When the copper magnesium scandium selenide Cu3MgScSe4 [P-43m] is calculated with r²SCAN, the vibrational free energy at 50 K is 28 meV atom⁻¹, the vibrational free energy at 100 K is 23 meV atom⁻¹, the vibrational free energy at 200 K is 1 meV atom⁻¹, the vibrational free energy at 298 K is -33 meV atom⁻¹, the vibrational free energy at 600 K is -178 meV atom⁻¹ and the vibrational free energy at 1000 K is -430 meV atom⁻¹.